Calculated properties

- O vacancy with 2 N in place of 2 O beside it near the interface of amorphous Al₂O₃ on amorphous In₃GaZn₂O₈, in the amorphous In₃GaZn₂O₈, 0.4 Å away from interface 1: DFT-HSE06 (remark: one site in one model; a lower structure may be missing; involves a charge at which two N have bonded as N2 or its anion; includes a wider rearrangement of the stack; an unsure charge correction; not checked against measurements) passivation reaction energy (negative if exothermic) exchanging atoms with N2 molecules and O2 molecules (Fermi level at mid-gap of amorphous In3GaZn2O8) 6.12 eV